crystal & symmetry & functional & bulk modulus [GPa] \\
\hline
Ca$_4$P$_2$S & Cmmm, orthorhombic & r2SCAN & 41 \\